Simulation summary

r2SCAN gives hexagonal V3Ta2HfN6 [P-6m2] an E_f of -1.26 eV atom⁻¹. r2SCAN gives orthorhombic ZnCu2SiSe2Te2 [Fmm2] a volume per atom of 23.8 Å^3/atom. HSE06 predicts that rhombohedral Ba2STe [R-3m] has a computed direct gap Eg,dir of 2.744 eV. OFR2 gives tetragonal Rh2SrAs2 [I4/mmm] (+1.2% uniaxial strain along [001]) a computed band gap Eg of 0.00 eV.